r²SCAN run on Mo3Si4 (I4/mmm) finished: degree of current spin polarization (negative when minority-spin dominated) = 0.00 %, min. plasma freq. over all directions = 2.33 eV, largest principal value of the plasma frequency tensor = 2.37 eV, resistivity–mean free path product = 34.5 10⁻¹⁶ Ω m², ρ × λ (best axis) = 34.2 10⁻¹⁶ Ω m², highest ρλ among the transport axes = 35.3 10⁻¹⁶ Ω m²
r²SCAN run on Ti2BN (P-3m1) finished: mean atomic volume = 10.3 Å^3/atom
r²SCAN+rVV10 run on alpha-tantalum, (310) facet finished: electron work function = 3.95 eV; vs measured: Ta (bcc (A2), Im-3m): work function 4.3 eV (photoemission)
r²SCAN run on rhombohedral KHf4Ta5C8Sb2 (R-3m) finished: B_0 = 169 GPa
r²SCAN run on trigonal Hf6(CN2)C2N3 (P-3m1) finished: net magnetic moment μ = 0.00 Bohr magnetons per atom
vdW-DF-cx run on cubic BaCuGe (P2_13) finished: net magnetic moment μ = 0.00 Bohr magnetons per atom
optB86b-vdW run on tetragonal ThSnO2F2 (P4mm) finished: energy cost of exfoliation per unit area (ΔE_exf) = 25.4 meV/Å^2
r²SCAN+rVV10 run on trigonal ZnAlSe2 (P-3m1) finished: net magnetic moment μ = 0.00 Bohr magnetons per atom
r²SCAN+rVV10 run on ilmenite sodium antimonate finished: mass density = 5.01 g/cm³, energy relative to competing phases = -75 meV per atom, cohesive energy = 4.33 eV per atom; vs measured: density 4.82 g/cm³ (brizziite, specific gravity)
HSE06 run on monoclinic La6Ac2O10NF (P2/m) finished: calculated band-gap energy = 3.52 eV
the study of a defect in HSE06 (with r²SCAN+rVV10's lattice and size correction) run on monoclinic ZrSi3S8 (P2_1/c), F at the S position finished: HSE06 energy separation between the deepest defect level and the nearest band edge = 0.19 eV, fluorine donor binding energy below the conduction band edge with the HSE06 hybrid functional = 0.19 eV
r²SCAN run on tetragonal ZnSc(PO4)(SO4) (I-4m2) finished: modulus of rigidity = 58 GPa, Young's modulus = 153 GPa